DFT results

PET-MAD-S 1.6 (machine-learned potential) gives Pd6Cu6InSn2 in C2/m a formation energy of -0.23 eV/atom.
r²SCAN+rVV10 gives a nanosheet of TlHCl2 in P2_1/m (1 monolayer) a formation energy of -0.88 eV/atom.
HSE predicts that Fe2GeSi in P4/mmm (remark: doubtful: it includes the strain energy of another functional's geometry) has a formation energy of 0.34 eV/atom.
SevenNet-0 (machine-learned potential) predicts that Fe2Se3 in R-3c has a formation energy of -0.27 eV/atom.
r²SCAN predicts that MoP in Pnma has a formation energy of -0.61 eV/atom.
PET-OMat-S (machine-learned potential) predicts that YAgSe2 in P2/m has a formation energy of -1.23 eV/atom.
LDA predicts that CaPtO3 in P6322 has a formation energy of -1.92 eV/atom.
HSE gives MgYPt2Si2 in P-3m1 (remark: doubtful: it includes the strain energy of another functional's geometry) a formation energy of -1.07 eV/atom.
GGA-PBEsol predicts that TiPdSi2 in P4/mmm has a formation energy of -0.61 eV/atom.
r²SCAN+rVV10 predicts that InSb5Se4Te5 in Cm (remark: doubtful: it includes the strain energy of another functional's geometry) has a formation energy of -0.23 eV/atom.
SevenNet-0 (machine-learned potential) gives CsNa2CuS2 in I4/mmm a formation energy of -0.92 eV/atom.
r²SCAN gives AgCd2GaO4 in Aem2 a formation energy of -1.24 eV/atom.
LDA gives SnSi4C2Ge3 in Imm2 (remark: doubtful: it includes the strain energy of another functional's geometry) a formation energy of 0.29 eV/atom.
r²SCAN predicts that Ta2Nb3Fe in Cm has a formation energy of 0.05 eV/atom.
MS-B86bl predicts that W2Mo2NbCrC6 in Cm has a formation energy of -0.05 eV/atom.
rev-vdW-DF2 gives Hf6AuAs2 in P-62m (remark: doubtful: it includes the strain energy of another functional's geometry) a formation energy of -0.63 eV/atom.
GGA-PBEsol gives Ta5Mo4 in I4/mmm a formation energy of -0.16 eV/atom.
HSE predicts that MgHfAs2 in R3m (remark: doubtful: it includes the strain energy of another functional's geometry) has a formation energy of -0.84 eV/atom.
revTPSS gives Ba3As2Bi in P-62m (remark: doubtful: it includes the strain energy of another functional's geometry) a formation energy of -1.05 eV/atom.
SevenNet-0 (machine-learned potential) gives Sc4ZrTi3Co8 in Pm-3m a formation energy of -0.40 eV/atom.
PBEsol+D3(BJ) gives K3RbAl4As4O2 in P1 (remark: doubtful: it includes the strain energy of another functional's geometry) a formation energy of -1.20 eV/atom.
HSE gives CoCu5Al in I4mm (remark: doubtful: it includes the strain energy of another functional's geometry) a formation energy of -0.03 eV/atom.
BEEF-vdW gives Cu4GaGe in Imma a formation energy of 0.00 eV/atom.
MACE-MPA-0 (machine-learned potential) gives La2Co4SiGeN2 in Amm2 a formation energy of -0.74 eV/atom.
HSE gives Mn3Co5Ni2 in P4/mmm (remark: not the ground state; doubtful: it includes the strain energy of another functional's geometry) a formation energy of 0.13 eV/atom.
HSE gives Au7Cd2Ga2 in C2/m a formation energy of -0.14 eV/atom.
LDA gives Y2FeAl4Ga2 in I4/mmm (remark: doubtful: it includes the strain energy of another functional's geometry) a formation energy of -0.51 eV/atom.
r²SCAN+rVV10 gives Y4PdCu2Zn in R-3m (remark: doubtful: it includes the strain energy of another functional's geometry) a formation energy of -0.44 eV/atom.
PET-OMAD-S (machine-learned potential) gives Ag2Zn2InGaS6 in P1 a formation energy of -0.57 eV/atom.
BEEF-vdW gives LaRh4Ge2 in P4_2/mnm (remark: doubtful: it includes the strain energy of another functional's geometry) a formation energy of -0.67 eV/atom.
BEEF-vdW predicts that Ba5Sr4Mg in P4/mmm (remark: doubtful: it includes the strain energy of another functional's geometry) has a formation energy of 0.00 eV/atom.
SCAN+rVV10 gives Nb6Si3S3TeSe2 in P31m (remark: doubtful: it includes the strain energy of another functional's geometry) a formation energy of -0.64 eV/atom.